DFT results

Calculations on W3B2C2 (P63/mmc) with DFT-r2SCAN yield a G-modulus of 265 GPa and a tensile modulus of 641 GPa. With DFT-r2SCAN, we obtain for Zr2SnN (P63/mmc, hexagonal) a G-modulus of 78 GPa and a tensile modulus of 199 GPa. With DFT-r2SCAN, we obtain for CoAlO3 (10-14) (R32, rhombohedral) (without spin polarization) (remark: may be polar) a surface energy of 2.55 J/m2. With r²SCAN+rVV10, we obtain for BiInTeO6 (0001) (P312, trigonal) an ionization potential of 5.79 eV.